{"formula": "monoclinic HfO2(010) between W(110) electrodes", "case": "N on O's site (1.5 Å outside the electrode's outer plane; nearest its centre are N at 0.0 Å, W at 2.1 Å and Hf at 2.1 Å) in a stack", "xc": "PBEsol on r²SCAN geometries", "remark": "atoms' shifts narrowly missed their lab check; one small model of the interface; atoms move off their sites", "defect-induced initial-state O 1s CLS of a single atom at 3.9 Å from the centre of the defect [eV]": 0.00, "defect-induced O 1s core-level binding energy shift (initial-state approximation, single atom at 4.0 Å from the defect centre, lower-valued of 2 groups there) [eV]": -0.14, "initial-state ΔBE(O 1s) due to the defect (single atom, higher ΔBE of 2 site types 4.0 Å from defect center) [eV]": -0.08}
{"formula": "alpha-Al2O3", "sg": "R-3c", "case": "Ga on Al's site next to a vacancy of Al, charge 0, spin 3/2, about C1 symmetry, nucleus: O with 3 Al at 1.86 to 1.93 Å, 3.28 Å from the atom with the most spin", "xc": "HSE06", "remark": "a state with opposed spins is lower; the ground state is unsure", "isotropic ¹⁷O hyperfine constant A_iso [MHz]": -16.1, "axial component of the ¹⁷O hyperfine tensor, (A∥ − A_iso)/2 [MHz]": -40.4, "oxygen-17 quadrupole coupling constant (QCC) [MHz]": -13.0, "asymmetry parameter η": 0.22, "Voronoi spin population of the atom [electrons]": 0.777, "l = 0 projected spin population in the atom's PAW sphere [electrons]": 0.012}
{"formula": "reaction Ir(EtCp)(cod)* → Ir(cyclo[CCH2CH2CHCHCH2CH2CH])(EtCp)* + H* on Ir(111)", "case": "cod: 1,5-cyclooctadiene", "xc": "harmonic transition-state theory on optB88-vdW//rev-vdW-DF2", "remark": "the same calculation in rev-vdW-DF2 missed its lab check on barriers; an adsorbate's ring lies on the surface, and has nearly left its metal", "log₁₀(k_−1/s⁻¹), reverse step, per site with θ = 1 for each reacting adsorbate, T = 300 °C": -11.2}
{"formula": "borosilicate glass with a 4:15 molar ratio of boron to silicon (model composition Si30B8O72)", "case": "reaction Si-O + NH3 → Si-NH2 + H-O of one molecule with one Si-O bond, at one 1.61 Å bond picked as typical, with the attacked Si bonded to 4 O, and the leaving O to 2 Si at an angle of 148° to the bond", "xc": "r²SCAN+rVV10", "remark": "this method missed its lab check on reaction energies; the glass is a bond-switching model", "G(products) − G(reactants) at 25 °C with each gas at 1 bar [eV]": 1.60, "G(products) − G(reactants) at 400 °C with each gas at 1 bar [eV]": 2.24, "G(products) − G(reactants) at 900 °C with each gas at 1 bar [eV]": 3.03}
{"formula": "AlCu3", "sg": "#59", "case": "unsupported 1.26-nm-thick nanosheet with (100) faces, made, with the a axis shorter than b, 6 atomic layers, 300 K, current along [001], by projection on atomic spheres", "xc": "r2SCAN", "relative contribution of atomic layer 1 from the top (aluminum and copper) to the ballistic conductance [%]": 17.9, "relative contribution of atomic layer 2 from the top (aluminum and copper) to the ballistic conductance [%]": 16.7, "relative contribution of atomic layer 3 from the top (aluminum and copper) to the ballistic conductance [%]": 15.5}
{"formula": "gaseous TiClBr3", "case": "name: tribromochlorotitanium", "xc": "G0W0@ωB97X-D3(BJ)//ωB97X-D3(BJ)", "remark": "not checked against measurements", "ionization energy of occupied level 7, counted from the highest, degenerate levels grouped [eV]": 13.7, "ionization energy of occupied level 8, counted from the highest, degenerate levels grouped [eV]": 24.4, "ionization energy of occupied level 9, counted from the highest, degenerate levels grouped [eV]": 25.2}
{"formula": "WC", "sg": "#187", "case": "diffusion of interstitial Zn", "xc": "r2SCAN", "remark": "not checked against measurements", "E_m in the (001) plane [eV]": 3.20, "upper bound on the migration barrier for three-dimensional diffusion [eV]": 5.67, "solution energy at the highest saddle point, relative to bulk Zn [eV]": 10.53}
{"formula": "4H-SiC (space group P6₃mc) in which Be replaces 2.78% of the C atoms (1.3×10²¹ cm⁻³)", "case": "periodic array of neutral dopants, site beside 4 Si (quasi-cubic), at the undoped r2SCAN lattice, site symmetry 3m, no spin-orbit coupling", "xc": "LAK on r²SCAN geometries", "remark": "not checked against measurements; another form is close in energy, and other methods may prefer it; the valence band edge is ill-defined", "theoretical mean energy of the third-lowest minority-spin impurity band in the gap (above the valence band edge) [eV]": 1.78, "theoretical bottom of the third-lowest minority-spin impurity band in the gap (above the valence band edge) [eV]": 1.46, "theoretical top of the third-lowest minority-spin impurity band in the gap (above the valence band edge) [eV]": 2.02, "filling of the third-lowest minority-spin impurity band in the gap [%]": 0.0, "share on Be of the third-lowest minority-spin impurity band in the gap [%]": 26, "share on Be's neighbors of the third-lowest minority-spin impurity band in the gap [%]": 33}
{"formula": "Ge-H bond cleavage of cluster Ge(GeH3)3-H (Ge model) by OH⁻(aq) with N(CH3)4⁺(aq)", "case": "3 further explicit waters, etchant at 1 mol/L, its parts already together, direct path with no adduct", "xc": "PBE0-D3(BJ)/SMD//B3LYP-D4", "remark": "this method missed its lab check; the change with temperature is unreliable; ωB97M-V's barriers for Ge and SiGe are far above those from measured etch rates", "decadic logarithm of the Eyring–Polanyi rate per bond in s⁻¹ at 80 °C with the pre-formed etchant complex at 1 mol dm⁻³": -5.1}
{"formula": "CH3CCH3 adsorbed on Al/Cu-terminated η2-CuAl(001) (axes b < c < a)", "xc": "rev-vdW-DF2", "shortest C-Al distance (adsorbate C, surface Al) [Å]": 2.08, "carbon–hydrogen bond length in the adsorbate [Å]": 1.11, "C-C bond length of the adsorbed species [Å]": 1.53}
{"formula": "wurtzite GaN", "case": "pair made of Sc replacing Ga and a Ga-site vacancy, charge -2, spin 1/2, about C1 symmetry, nucleus: Ga with 4 N at 1.95 Å, 3.49 Å from the atom with the most spin", "xc": "r²SCAN on HSE06 geometries", "remark": "the isotropic part lacks core polarization; in a test radical the isotropic part was over 25% off the all-electron value", "A_iso(⁶⁹Ga) [MHz]": -8.88, "Ga-69 dipolar hyperfine constant A_dip (A∥ = A_iso + 2A_dip) [MHz]": 0.49}
{"formula": "amorphous multicomponent oxide with In, Ga and Zn cations in a mole ratio of 2:1:3", "case": "O atom (neighbours Ga at 1.81 Å (which has 4 O), Zn at 2.05 Å (4 O), In at 2.16 Å (6 O)), defect-free, quenched sample 5, 1 eV broadening, energy scale calibrated to ZnO's measured peak", "xc": "r²SCAN with half a core hole", "remark": "such values missed their lab check; a learned potential made the glass", "rising-edge energy at 0.25 Mb in the O K-edge absorption spectrum [eV]": 531.43, "O K-edge absorption centroid position in the 528–548 eV window [eV]": 538.64, "O K-edge absorption peak energy (single peak) [eV]": 536.4}
{"formula": "zinc blende GaAs", "case": "pair made of C replacing As and an As-site vacancy, net spin 0 μB at charge +2 and 1 μB at charge +1", "xc": "r2SCAN", "remark": "one charge is never the lowest (negative U); such values missed their lab check", "Franck–Condon energy E_FC in final charge state +2, from the ground-state geometry of initial charge state +1 [eV]": 0.47, "Huang–Rhys factor S for relaxation in charge state +2 from the geometry of charge state +1": 38, "effective mode energy in charge state +2, one-dimensional +2/+1 configuration coordinate [meV]": 12, "Franck–Condon energy E_FC in final charge state +1, from the ground-state geometry of initial charge state +2 [eV]": 0.33, "Huang–Rhys factor S for relaxation in charge state +1 from the geometry of charge state +2": 29, "effective mode energy in charge state +1, one-dimensional +2/+1 configuration coordinate [meV]": 11}
{"formula": "clean TiN(100) surface", "case": "surface Ti atom (bonded to 5 N, and to F of the adsorbate; 0.1 Å below the adsorbate-free surface's top heavy atom) beside intact adsorbed CH3F, coverage 0.86 per nm²", "xc": "r²SCAN ΔSCF on r²SCAN+rVV10 geometries", "remark": "its lab check passed, but had no case like this; its calibration, in a metal, may not carry over", "binding energy of the Ti 2p3/2 photoemission line (zero at the Fermi level, calibrated using one measured line) [eV]": 454.86}
{"formula": "amorphous Ga-Zn-O with Ga:Zn = 5:1", "case": "O atom (bonded to 2 Ga and 2 Zn at 1.82 to 2.29 Å), defect-free, quenched sample 3", "xc": "r2SCAN", "remark": "such values missed their lab check; a learned potential made the glass; the sign means little, as η is near 1", "¹⁷O quadrupole coupling C_Q (eQV_zz/h) [MHz]": -3.37, "electric field gradient asymmetry parameter": 0.98}
{"formula": "restructured a-Si3N4 with NH2 and NH", "case": "one impact of a neutral 35 eV Ar atom, incident along the normal, aimed at a point 0.1 Å from the highest Si atom, on a line that passes 0.60 Å from H 0.7 Å above the top and 0.66 Å from N at the top, slab at 0 K", "xc": "RPBE on r²SCAN geometries", "remark": "not checked against measurements; a longer run might end differently; one trajectory, not a mean; a learned potential made the glass", "post-impact energy of the relaxed slab and all species leaving it, kinetic energy excluded, with respect to the original slab and the isolated projectile [eV]": 3.90}